{"compound": "LiNbO3", "space_group": "C2/m", "method": "r²SCAN", "mean Bader charge (Li) [e]": 0.92, "mean Bader charge (Nb) [e]": 2.84, "mean Bader charge (O) [e]": -1.25}
{"compound": "monoclinic NpV₂O₆", "space_group": "C2/m", "method": "r2SCAN+U", "mean Bader charge (Np) [e]": 2.67, "mean Bader charge (V) [e]": 2.22, "mean Bader charge (O) [e]": -1.18}
{"compound": "hexagonal Ce₃(BO₃)₂Cl₃", "space_group": "P6₃/m", "method": "r2SCAN+U", "mean Bader charge (Ce) [e]": 2.22, "mean Bader charge (B) [e]": 2.39, "mean Bader charge (O) [e]": -1.53, "mean Bader charge (Cl) [e]": -0.75}
{"compound": "La3MgO", "space_group": "Pmmm", "method": "r2SCAN+rVV10", "mean Bader charge (La) [e]": 0.73, "mean Bader charge (Mg) [e]": -0.73, "mean Bader charge (O) [e]": -1.45}
{"compound": "tetragonal La₅SnSi₂", "space_group": "I4/mcm", "method": "r²SCAN", "mean Bader charge (La) [e]": 1.08, "mean Bader charge (Sn) [e]": -2.03, "mean Bader charge (Si) [e]": -1.67}
{"compound": "rhombohedral Rb₂CdSnBr₆", "space_group": "R3̄", "method": "r2SCAN+rVV10", "mean Bader charge (Rb) [e]": 0.87, "mean Bader charge (Cd) [e]": 1.08, "mean Bader charge (Sn) [e]": 1.22, "mean Bader charge (Br) [e]": -0.67}
{"compound": "monoclinic AmO₂(IO₃)₂", "space_group": "P2₁/c", "method": "r2SCAN+rVV10", "mean Bader charge (Am) [e]": 2.65, "mean Bader charge (I) [e]": 2.74, "mean Bader charge (O) [e]": -1.02}
{"compound": "Ag6I5Cl", "space_group": "P3m1", "method": "r2SCAN+rVV10", "mean Bader charge (Ag) [e]": 0.35, "mean Bader charge (I) [e]": -0.30, "mean Bader charge (Cl) [e]": -0.58}
{"compound": "Ca2AuSn", "space_group": "Fm-3m", "method": "r²SCAN", "mean Bader charge (Ca) [e]": 1.37, "mean Bader charge (Au) [e]": -1.32, "mean Bader charge (Sn) [e]": -1.42}
{"compound": "AuAsTe", "space_group": "Ima2", "method": "r2SCAN+rVV10", "mean Bader charge (Au) [e]": -0.22, "mean Bader charge (As) [e]": 0.11, "mean Bader charge (Te) [e]": 0.11}
{"compound": "orthorhombic Y₁₁Mg₉Ag₄", "space_group": "Cmmm", "method": "r²SCAN", "mean Bader charge (Y) [e]": 1.20, "mean Bader charge (Mg) [e]": -0.33, "mean Bader charge (Ag) [e]": -2.58}
{"compound": "hexagonal Ti₅AgSn₃", "space_group": "P6₃/mcm", "method": "r²SCAN", "mean Bader charge (Ti) [e]": 1.07, "mean Bader charge (Ag) [e]": -0.83, "mean Bader charge (Sn) [e]": -1.50}
{"compound": "orthorhombic YAgZn₁₀", "space_group": "Pmmm", "method": "r²SCAN", "mean Bader charge (Y) [e]": 1.63, "mean Bader charge (Ag) [e]": -0.05, "mean Bader charge (Zn) [e]": -0.16}
{"compound": "trigonal MoAlSi", "space_group": "P3₂12", "method": "r²SCAN", "mean Bader charge (Mo) [e]": -0.74, "mean Bader charge (Al) [e]": 1.70, "mean Bader charge (Si) [e]": -0.96}
{"compound": "tetragonal ordered SnAs₀.₈P₀.₂", "space_group": "I4/mmm", "method": "r²SCAN", "mean Bader charge (Sn) [e]": 0.78, "mean Bader charge (As) [e]": -0.74, "mean Bader charge (P) [e]": -0.92}
{"compound": "tetragonal Fe₅Al₃B₂", "space_group": "P4/mbm", "method": "r²SCAN", "mean Bader charge (Fe) [e]": -0.64, "mean Bader charge (Al) [e]": 1.75, "mean Bader charge (B) [e]": -1.01}